First-principles data

LiTlI (P4/nmm), wavelength: 633, thickness: 10; r2SCAN, from the optical spectrum; intraband plasma frequency: 2.93 eV
RbPt2B (P4/mmm), wavelength: 633, thickness: 10; PBEsol, from the optical spectrum; intraband plasma frequency: 3.03 eV
Au2GaAl3 (P-4m2); r2SCAN, from the optical spectrum; intraband plasma frequency: 7.66 eV
BaAgO2 (P42/mmc); r2SCAN, from the optical spectrum; intraband plasma frequency: 3.11 eV
YMgAu2 (Fm-3m), wavelength: 633, thickness: 10; PBE, from the optical spectrum; intraband plasma frequency: 6.40 eV
LiCaCd (Imma); r2SCAN, from the optical spectrum; intraband plasma frequency: 5.41 eV
SrZnSbAs (P4/nmm); r2SCAN, from the optical spectrum; intraband plasma frequency: 4.59 eV